formula, symmetry, system, theory, remark, result
InAlSb2, R3m, "Pb substituting for Al, 1 in 7", PET-OMAD-S (machine-learned potential), -, substitution energy 0.76 eV
RbAu4In6, P-6m2, "neutral In monovacancy (V_In) (11-fold site), supercell of 33 atoms", DFT (PBEsol), doubtful, density of states within about 0.4 eV of the Fermi level 0.345 states/eV per atom